DFT results

Crystal & Symmetry & System & Theory & Remark & Result \\
\hline
indium gallium oxide (amorphous, 3 In per 1 Ga) & - & O atom (bonded to 3 In and 1 Ga; 3.17 Å from the defect) at interstitial H (charge +1; as a hydroxyl; nearest metals In at 2.7 Å, In at 2.8 Å, In at 2.8 Å, In at 3.0 Å and In at 3.0 Å) & LAK on r2SCAN geometries & such values missed their lab check; a learned potential made the glass; includes a lasting rearrangement of the glass & oxygen-17 quadrupolar coupling C_Q 2.73 MHz \\
ordered Hf$_{0.5}$Zr$_{0.5}$O$_2$ & No. 7 & fluorine substituting for oxygen adjacent to fluorine substituting for oxygen, polar o-phase, Hf/Zr on alternating (001) planes, q = -2, first O site: 2 × Zr at 2.04–2.16 Å, 1 × Hf at 2.13 Å, second O site: 2 × Zr at 2.03–2.16 Å, 1 × Hf at 2.13 Å & r2SCAN & - & Bader partial charge q on one zirconium atom lying 1.9 Å from the defect center 1.66 e; Bader partial charge q on one hafnium atom lying 2.2 Å from the defect center 2.65 e; Bader partial charge q on one oxygen atom lying 2.3 Å from the defect center -1.31 e; Bader partial charge q on one oxygen atom lying 2.4 Å from the defect center -1.34 e; Bader partial charge q on one oxygen atom lying 2.7 Å from the defect center -1.36 e; Bader partial charge q on one zirconium atom lying 2.7 Å from the defect center 2.08 e \\
amorphous InGaZnO$_4$ & - & Ga atom (bonded to 4 O; 2.48 Å from the defect) at interstitial H (charge -1; as H on metal; nearest metals Zn at 1.6 Å, Zn at 1.7 Å, Ga at 2.5 Å, Ga at 2.8 Å and In at 3.5 Å) & HSE06 on r2SCAN geometries & such values missed their lab check; a learned potential made the glass; usually not the lowest form at this charge; includes a lasting rearrangement of the glass & ⁷¹Ga quadrupole coupling constant (C_Q) 16.9 MHz \\
reaction Ru(chd)(CO)* → Ru(CO)* + chd* on Ru(10-15) & - & chd: 1,3-cyclohexadiene & harmonic transition-state theory on optB88-vdW//rev-vdW-DF2 & the same calculation in rev-vdW-DF2 missed its lab check on barriers & log₁₀ of the forward rate constant k$_f$ (s⁻¹) at 200 °C 6.8; log₁₀ of the forward rate constant k$_f$ (s⁻¹) at 300 °C 8.0; log₁₀ of the forward rate constant k$_f$ (s⁻¹) at 400 °C 8.9; log10 of the reverse rate constant in s⁻¹ at 300 °C, per site at unit coverages 4.3 \\
substitutional defect Cl_S in an unsupported 1T-HfS$_2$ sheet one monolayer thick & - & - & r2SCAN+rVV10 & depends on the cell's size; a lower bound, as the guest's own compounds aren't counted; not checked against measurements & neutral defect formation energy (Hf-rich, Cl from Cl$_2$ gas) -2.83 eV; neutral defect formation energy (S-rich, Cl from Cl$_2$ gas) -0.23 eV \\
Mo & Im-3m & He trapped at a vacancy & r2SCAN & not checked against measurements & log₁₀ c$_v$ for 50% He trapping at 100 °C (c$_v$ in vacancies per host atom) -49.1; log₁₀ c$_v$ for 50% He trapping at 400 °C (c$_v$ in vacancies per host atom) -26.9; log₁₀ c$_v$ for 50% He trapping at 800 °C (c$_v$ in vacancies per host atom) -16.7 \\
unsupported 6-cation-layer (001) slab cleaved from ferroelectric o-HfO$_2$ (Pca21) & - & polar axis [001], 1×2 slab with 2 OH⁻ added to the positively poled face and 2 H⁺ to the negatively poled face, 2 Hf replaced by Sc and 1 O removed per 52 Å² cell, Sc in the outermost cation layer of the negatively poled face & r2SCAN+rVV10 & not checked against measurements & average effective coordination number (ECN) of scandium atoms 4.85; mean Sc–ligand bond length 2.061 angstrom; average atoms-in-molecules (AIM) charge on scandium 2.08 e; minimum distance between scandium atoms 3.72 angstrom; nearest oxygen vacancy–scandium distance 2.28 angstrom; average change in host bond vectors far from the dopant sites 0.01 angstrom \\
the aqueous cleavage of the B-O bond of B(OH)2-OB(OH)2 (a cluster model of B2O3) by H3PO4 & - & 3 further explicit waters, etchant at 1 mol/L, associative path & ωB97M-V/SMD//B3LYP-D4 & this method missed its lab check & gas-phase electronic component of the free-energy barrier at 25 °C -132.7 kJ mol⁻¹; continuum solvation contribution to ΔG‡ at 25 °C 110.9 kJ mol⁻¹; contribution of the zero-point energy change to the free energy of activation at 25 °C 7.8 kJ mol⁻¹; thermal enthalpy contribution to the Gibbs free energy of activation at 25 °C -3.8 kJ mol⁻¹; entropic barrier −TΔS‡ at 25 °C 63.7 kJ mol⁻¹ \\